Simulation summary

Compound & System & Method & Remark & Energy change per molecule on reaction of the gas with the uncoated surface (negative if energy is released) [eV] \\
\hline
bare Ir(111) substrate & ordered monolayer of the alkyne C10H18 (R-C≡CH → RCC* + ½ H2, R = octyl), 3.93 molecules per square nanometre, with 1 in the computational cell & r2SCAN+rVV10 on rev-vdW-DF2 geometries & not checked against measurements; a thicker slab probably binds a little more strongly & -2.59 \\